Computed values

rev-vdW-DF2 predicts that TiBr4 adsorbed on Si-terminated C54-TiSi2(111) precovered with 10.3 Cl per nm² (1.36 nm² cell) (remark: this method missed its lab check on clean surfaces; the surface itself rearranges; the layer rearranges into a lower form than its reference; it may split as it lands; the layer has a lower arrangement that the search missed; may include a further rebuilding of the surface) has an adsorption energy ΔE_ads (exothermic negative) of -0.40 eV.

CCSD(T)//ωB97X-D3(BJ) predicts that the gas-phase ion-pair dissociation e⁻ + TiH₂F₂ → TiH₂F⁺ (rearranged) + F⁻ + e⁻ (remark: not checked against measurements) has a thermochemical onset at 0 K of 10.54 eV.

PBEsol + Boltzmann transport with a constant mean free path predicts that Cu₄La₃P₄O₂ [I4/mmm, tetragonal] (crystal structure from r2SCAN) (remark: the same calculation in r2SCAN missed its lab check; a component's sign depends on the scattering that is assumed; may not be converged; so anisotropic that a polycrystal's value can lie far from the mean) has a weak-field ordinary Hall coefficient at 295 K with the magnetic field along the a axis of 13.2 ×10⁻¹⁰ m³/C, an initial slope dρ_H/dB of the ordinary Hall resistivity at 295 K for B ∥ c (negative if electron-like) of 3.00 ×10⁻¹⁰ m³/C and an ordinary R_H at 295 K (low-field limit, directional average, negative if electron-like) of 9.78 ×10⁻¹⁰ m³/C.

CCSD(T)//ωB97X-D3(BJ) predicts that electron-impact cracking of Si(SH)₃ gas to Si(SH)₂⁺ + SH + 2e⁻ (remark: not checked against measurements) has a thermochemical onset at 0 K of 10.60 eV.